First-principles data

With r2SCAN+rVV10, we obtain for a vacuum-separated HfO$_{2}$ (001) slab containing 6 cation layers and constructed from the monoclinic structure (space group P21/c) (2×1, no adsorbates, 1 Mg_Hf + 1 V_O / 53 Å², dopants mid-film) (remark: not checked against measurements) an average effective coordination number of Mg of 5.8, a mean distance from Mg to its bonded neighbours of 2.099 Å, an average Bader charge on the magnesium atoms of 1.70 e, a d$_{min}$(Mg–V_O) of 2.26 Å and a bond-vector change averaged over bonds far from the dopants of 0.05 Å.

Calculations on Ge migration by the interstitial mechanism in wurtzite BeO (space group P63mc) (path: the lowest for long-range travel within one plane, charge 0) with DFT-r2SCAN (remark: a rival form or path lies close; not checked against measurements) yield a migration barrier at a hydrostatic volumetric strain of -1.5% of 0.899 eV, a migration barrier at a hydrostatic volumetric strain of +1.5% of 0.753 eV and an activation energy for migration in the most favorable orientation, uniaxially stressed along [100] to -1% strain of 1.013 eV.